First-principles data

AsTe3Y4 (Cmmm, orthorhombic) / r2SCAN meta-GGA / electronic density of states near the Fermi level (within about 0.2 eV) 0.411 states/eV per atom / Voigt–Reuss–Hill shear modulus 36.85 GPa / Young's modulus E in the Hill approximation 93.28 GPa / ν_VRH 0.266 / speed of sound (longitudinal, polycrystalline) 4.399 km/s / polycrystalline shear wave velocity 2.485 km/s
ordered Ge0.5Si1.5C3 (Cm, monoclinic), external pressure of 10 GPa / DFT (PBEsol) / electronic density of states near the Fermi level (within about 0.2 eV) 0.164 states/eV per atom
WMo5 (C2/m) / SOGGA11 (remark: doubtful: the average over energy may be far from the value at the Fermi level itself, and can even change the other way) / electronic density of states near the Fermi level (within about 0.2 eV) 0.610 states/eV per atom
Zr3NiO (Cmcm), +1.5% biaxial strain in the (010) plane / optB88-vdW / electronic density of states near the Fermi level (within about 0.2 eV) 0.704 states/eV per atom